First-principles data

With r2SCAN with half a core hole, we obtain for an O atom (neighbours Ga at 1.83 Å (which has 4 O), Zn at 2.08 Å (4 O), In at 2.18 Å (6 O), In at 2.35 Å (6 O)) in In-Ga-Zn oxide (amorphous, 3:1:2 metal atomic ratio) (quenched structure 2 without defects, reorganized into a lower-energy form, spectrum broadened by 1 eV, energy scale aligned using the measured ZnO peak) (remark: such values missed their lab check; a learned potential made the glass) an onset of the O K-edge absorption (where the cross-section reaches 0.25 Mb) of 532.13 eV, a centroid of the O K-edge absorption (over 528 to 548 eV) of 538.45 eV, a peak energy of the O K-edge absorption (1st of 3 peaks) of 534.7 eV, a peak energy of the O K-edge absorption (2nd of 3 peaks) of 537.0 eV and a peak energy of the O K-edge absorption (3rd of 3 peaks) of 538.7 eV.
With r2SCAN with half a core hole, we obtain for an O atom (neighbours Ga at 1.85 Å (which has 5 O), In at 2.14 Å (6 O), In at 2.24 Å (6 O)) in glassy InGaZnO4 (sample 2, generated by quenching, no defect introduced, smeared by 1 eV, energy axis anchored to the peak position measured for ZnO) (remark: such values missed their lab check; a learned potential made the glass) an onset of the O K-edge absorption (where the cross-section reaches 0.25 Mb) of 531.41 eV, a centroid of the O K-edge absorption (over 528 to 548 eV) of 538.62 eV, a peak energy of the O K-edge absorption (1st of 6 peaks) of 533.5 eV, a peak energy of the O K-edge absorption (2nd of 6 peaks) of 535.8 eV, a peak energy of the O K-edge absorption (3rd of 6 peaks) of 538.0 eV and a peak energy of the O K-edge absorption (4th of 6 peaks) of 540.2 eV.
With r2SCAN with half a core hole, we obtain for an O atom (of a hydroxyl; neighbours Zn at 1.94 Å (which has 4 O), Zn at 1.97 Å (4 O), Zn at 2.09 Å (4 O); H at 1.015 Å; 1.02 Å from the defect) at interstitial H (charge +1; as a hydroxyl; nearest metals Zn at 2.4 Å, Zn at 2.5 Å, Zn at 2.5 Å, Zn at 2.5 Å and In at 2.6 Å) in a-InZnO (In:Zn = 1:3) (broadening of 1 eV, energy axis shifted so the ZnO peak matches experiment) (remark: such values missed their lab check; a learned potential made the glass) an onset of the O K-edge absorption (where the cross-section reaches 0.25 Mb) of 533.62 eV, a centroid of the O K-edge absorption (over 528 to 548 eV) of 540.67 eV, a peak energy of the O K-edge absorption (1st of 3 peaks) of 538.7 eV, a peak energy of the O K-edge absorption (2nd of 3 peaks) of 542.1 eV and a peak energy of the O K-edge absorption (3rd of 3 peaks) of 545.8 eV.
With r2SCAN with half a core hole, we obtain for an O atom (neighbours Zn at 1.94 Å (which has 4 O), Zn at 2.02 Å (4 O), Zn at 2.05 Å (4 O), In at 2.14 Å (6 O)) in amorphous In-Ga-Zn oxide (In:Ga:Zn = 1:1:2) (defect-free, quenched sample 4, 1 eV broadening, energy scale calibrated to ZnO's measured peak) (remark: such values missed their lab check; a learned potential made the glass) an onset of the O K-edge absorption (where the cross-section reaches 0.25 Mb) of 532.15 eV, a centroid of the O K-edge absorption (over 528 to 548 eV) of 538.70 eV, a peak energy of the O K-edge absorption (1st of 3 peaks) of 534.5 eV, a peak energy of the O K-edge absorption (2nd of 3 peaks) of 538.9 eV and a peak energy of the O K-edge absorption (3rd of 3 peaks) of 541.6 eV.
With r2SCAN with half a core hole, we obtain for an O atom (neighbours Ga at 1.95 Å (which has 3 O), Ga at 1.97 Å (5 O), Ga at 2.00 Å (4 O), Ga at 2.10 Å (5 O); 2.22 Å from the defect) at an O vacancy (charge 0; the missing O was bonded to 3 Ga; nearest metals Ga at 1.6 Å, Ga at 1.6 Å, Ga at 1.9 Å, Ga at 3.4 Å and Ga at 3.5 Å) in amorphous Ga2O3 (1 eV broadening, energy scale calibrated to ZnO's measured peak) (remark: such values missed their lab check; a learned potential made the glass) an onset of the O K-edge absorption (where the cross-section reaches 0.25 Mb) of 531.99 eV, a centroid of the O K-edge absorption (over 528 to 548 eV) of 539.21 eV, a peak energy of the O K-edge absorption (1st of 5 peaks) of 532.6 eV, a peak energy of the O K-edge absorption (2nd of 5 peaks) of 534.5 eV, a peak energy of the O K-edge absorption (3rd of 5 peaks) of 536.1 eV and a peak energy of the O K-edge absorption (4th of 5 peaks) of 539.8 eV.
Calculations on an O atom (neighbours Ga at 1.84 Å (which has 4 O), Ga at 1.85 Å (4 O), Zn at 1.99 Å (4 O)) in In-Ga-Zn oxide (amorphous, 1:2:1 metal atomic ratio) (sample 1, generated by quenching, no defect introduced, smeared by 1 eV, energy axis anchored to the peak position measured for ZnO) with r2SCAN with half a core hole (remark: such values missed their lab check; a learned potential made the glass) yield an onset of the O K-edge absorption (where the cross-section reaches 0.25 Mb) of 533.12 eV, a centroid of the O K-edge absorption (over 528 to 548 eV) of 539.14 eV, a peak energy of the O K-edge absorption (1st of 2 peaks) of 538.2 eV and a peak energy of the O K-edge absorption (2nd of 2 peaks) of 544.6 eV.
Calculations on an O atom (neighbours In at 2.12 Å (which has 6 O), In at 2.14 Å (6 O), In at 2.18 Å (5 O), In at 2.28 Å (4 O); 3.66 Å from the defect) at an O vacancy (charge 0; the missing O was bonded to 3 In; nearest metals In at 1.7 Å, In at 2.0 Å, In at 2.6 Å, Zn at 3.3 Å and In at 3.6 Å) in amorphous In-Ga-Zn oxide (In:Ga:Zn = 3:1:1) (1 eV broadening, energy scale calibrated to ZnO's measured peak) with LAK with a full core hole on r2SCAN geometries (remark: such values missed their lab check; a learned potential made the glass) yield an onset of the O K-edge absorption (where the cross-section reaches 0.25 Mb) of 531.53 eV, a centroid of the O K-edge absorption (over 528 to 548 eV) of 538.47 eV, a peak energy of the O K-edge absorption (1st of 3 peaks) of 533.1 eV, a peak energy of the O K-edge absorption (2nd of 3 peaks) of 539.7 eV and a peak energy of the O K-edge absorption (3rd of 3 peaks) of 545.4 eV.
Calculations on the mean spectrum of 8 random O atoms in In-Ga-Zn oxide (amorphous, 1:1:4 metal atomic ratio) (sample 4, generated by quenching, no defect introduced, smeared by 1 eV, energy axis anchored to the peak position measured for ZnO) with r2SCAN with a full core hole (remark: such values missed their lab check; a learned potential made the glass) yield an onset of the O K-edge absorption (where the cross-section reaches 0.25 Mb) of 531.83 eV, a centroid of the O K-edge absorption (over 528 to 548 eV) of 538.44 eV, a peak energy of the O K-edge absorption (1st of 2 peaks) of 534.9 eV and a peak energy of the O K-edge absorption (2nd of 2 peaks) of 536.8 eV.
With r2SCAN with half a core hole, we obtain for a random O atom in In-Ga-Zn oxide (amorphous, 1:3:2 metal atomic ratio) (defectless) (remark: such values missed their lab check; a learned potential made the glass) an onset of the O K-edge absorption (where the cross-section reaches 0.25 Mb, with 1 eV broadening, calibrated to ZnO's measured peak, mean over the 3 sites where it's bonded to 2 In and 1 Ga) of 531.37 eV, an onset of the O K-edge absorption (where the cross-section reaches 0.25 Mb, with 1 eV broadening, calibrated to ZnO's measured peak, mean over the 3 sites where it's bonded to 1 In, 1 Ga and 1 Zn) of 531.85 eV, a centroid of the O K-edge absorption (over 528 to 548 eV, with 1 eV broadening, calibrated to ZnO's measured peak, mean over 32 sites) of 539.02 eV, a centroid of the O K-edge absorption (over 528 to 548 eV, with 1 eV broadening, calibrated to ZnO's measured peak, lowest of 32 sites) of 538.43 eV, a centroid of the O K-edge absorption (over 528 to 548 eV, with 1 eV broadening, calibrated to ZnO's measured peak, highest of 32 sites) of 539.71 eV and a scatter (1σ) of the centroid of the O K-edge absorption (over 32 sites) of 0.32 eV.
With r2SCAN with a full core hole, we obtain for an O atom (of a hydroxyl; neighbours Zn at 2.02 Å (which has 4 O), Zn at 2.09 Å (5 O), In at 2.17 Å (6 O); H at 0.996 Å; 1.0 Å from the defect) at interstitial H (charge +1; as a hydroxyl; nearest metals Zn at 2.4 Å, In at 2.6 Å, Zn at 2.6 Å, Ga at 2.7 Å and In at 2.8 Å) in In-Ga-Zn oxide (amorphous, 2:1:1 metal atomic ratio) (broadening of 1 eV, energy axis shifted so the ZnO peak matches experiment) (remark: such values missed their lab check; a learned potential made the glass; includes a lasting rearrangement of the glass) an onset of the O K-edge absorption (where the cross-section reaches 0.25 Mb) of 533.49 eV, a centroid of the O K-edge absorption (over 528 to 548 eV) of 539.69 eV, a peak energy of the O K-edge absorption (1st of 3 peaks) of 535.5 eV, a peak energy of the O K-edge absorption (2nd of 3 peaks) of 539.0 eV and a peak energy of the O K-edge absorption (3rd of 3 peaks) of 541.9 eV.
Calculations on an O atom (neighbours Ga at 1.89 Å (which has 4 O), Zn at 2.17 Å (4 O), In at 2.18 Å (5 O), In at 2.32 Å (5 O); 2.42 Å from the defect) at an O vacancy (charge +2; the missing O was bonded to 2 In, 1 Ga and 1 Zn; nearest metals Zn at 1.9 Å, In at 2.3 Å, In at 2.5 Å, Ga at 2.5 Å and Ga at 3.6 Å) in In-Ga-Zn oxide (amorphous, 10:1:1 metal atomic ratio) (broadening of 1 eV, energy axis shifted so the ZnO peak matches experiment) with r2SCAN with a full core hole (remark: such values missed their lab check; a learned potential made the glass) yield an onset of the O K-edge absorption (where the cross-section reaches 0.25 Mb) of 531.59 eV, a centroid of the O K-edge absorption (over 528 to 548 eV) of 538.26 eV, a peak energy of the O K-edge absorption (1st of 3 peaks) of 534.0 eV, a peak energy of the O K-edge absorption (2nd of 3 peaks) of 537.3 eV and a peak energy of the O K-edge absorption (3rd of 3 peaks) of 540.2 eV.
Calculations on an O atom (neighbours Ga at 1.82 Å (which has 4 O), In at 2.08 Å (5 O), In at 2.13 Å (5 O); 2.39 Å from the defect) at an O vacancy (charge +2; the missing O was bonded to 4 In; nearest metals In at 2.4 Å, In at 2.5 Å, In at 2.6 Å, In at 3.1 Å and In at 3.2 Å) in a-InGaO (In:Ga = 3:1) (broadening of 1 eV, energy axis shifted so the ZnO peak matches experiment) with LAK with a full core hole on r2SCAN geometries (remark: such values missed their lab check; a learned potential made the glass; includes a lasting rearrangement of the glass) yield an onset of the O K-edge absorption (where the cross-section reaches 0.25 Mb) of 531.85 eV, a centroid of the O K-edge absorption (over 528 to 548 eV) of 538.48 eV, a peak energy of the O K-edge absorption (1st of 3 peaks) of 534.4 eV, a peak energy of the O K-edge absorption (2nd of 3 peaks) of 539.2 eV and a peak energy of the O K-edge absorption (3rd of 3 peaks) of 543.4 eV.
Calculations on an O atom (neighbours Ga at 1.92 Å (which has 4 O), Ga at 1.96 Å (5 O), Zn at 1.99 Å (4 O), In at 2.27 Å (6 O)) in In-Ga-Zn oxide (amorphous, 4:1:1 metal atomic ratio) (sample 4, generated by quenching, no defect introduced, smeared by 1 eV, energy axis anchored to the peak position measured for ZnO) with r2SCAN with a full core hole (remark: such values missed their lab check; a learned potential made the glass) yield an onset of the O K-edge absorption (where the cross-section reaches 0.25 Mb) of 532.74 eV, a centroid of the O K-edge absorption (over 528 to 548 eV) of 538.60 eV, a peak energy of the O K-edge absorption (1st of 2 peaks) of 534.9 eV and a peak energy of the O K-edge absorption (2nd of 2 peaks) of 537.6 eV.
Calculations on an O atom (neighbours Ga at 1.84 Å (which has 4 O), Ga at 1.84 Å (4 O), Zn at 1.99 Å (4 O)) in In-Ga-Zn oxide (amorphous, 4:2:3 metal atomic ratio) (sample 3, generated by quenching, no defect introduced, smeared by 1 eV, energy axis anchored to the peak position measured for ZnO) with LAK with a full core hole on r2SCAN geometries (remark: such values missed their lab check; a learned potential made the glass) yield an onset of the O K-edge absorption (where the cross-section reaches 0.25 Mb) of 532.72 eV, a centroid of the O K-edge absorption (over 528 to 548 eV) of 538.58 eV, a peak energy of the O K-edge absorption (1st of 2 peaks) of 536.0 eV and a peak energy of the O K-edge absorption (2nd of 2 peaks) of 543.5 eV.
Calculations on the mean spectrum of 8 random O atoms in glassy In2O3 (sample 4, generated by quenching, no defect introduced, smeared by 1 eV, energy axis anchored to the peak position measured for ZnO) with LAK with a full core hole on r2SCAN geometries (remark: such values missed their lab check; a learned potential made the glass) yield an onset of the O K-edge absorption (where the cross-section reaches 0.25 Mb) of 531.59 eV, a centroid of the O K-edge absorption (over 528 to 548 eV) of 538.22 eV, a peak energy of the O K-edge absorption (1st of 2 peaks) of 533.5 eV and a peak energy of the O K-edge absorption (2nd of 2 peaks) of 538.0 eV.